- amorphous HfO2 with 6.7 OH per nm², surface Hf atom (bonded to 6 O, and to Cl of the adsorbate; 3.1 Å below the adsorbate-free surface's top heavy atom) beside intact adsorbed GeCl4, coverage 0.84 per nm²: r²SCAN+rVV10 (remark: one small patch, and a learned potential made the glass; at best metastable, as a reacted form is lower) shortest bond length Hf-O 2.05 Å, longest bond length Hf-O 2.21 Å, bond length Hf-Cl (to the adsorbate) 2.71 Å
- hydroxylated (0001) surface of α-Al2O3 with a bridging OH density of 15.3 nm⁻², Hf atom (in a molecule with no bond to the surface; bonded to 4 O) of intact adsorbed Hf(OtBu)4, adsorbed at an areal density of 0.73/nm²: r²SCAN+rVV10 shortest bond length Hf-O 1.91 Å, longest bond length Hf-O 1.94 Å, height above the adsorbate-free surface's top heavy atom 4.8 Å